Calculated properties

crystal; system; functional; remark; free-surface segregation energy E_seg^FS (solute on the TaN fracture surface, referenced to a substitutional site in bulk NiSi, negative if bound) [eV]
S substituting for Si at the coincidence interface of Pnma NiSi(010) with Ta-terminated WC-type TaN(0001); one solute atom per 1.42 nm², matched at 5:19 surface cells, rotated by 7.4°, TaN strained by 3.5% and -3%; r²SCAN; "not checked against measurements; an idealized interface, with no sites tried inside the TaN; the fracture surfaces are metastable; the host has moments that may be an artifact; the conductor would break within itself first"; -3.42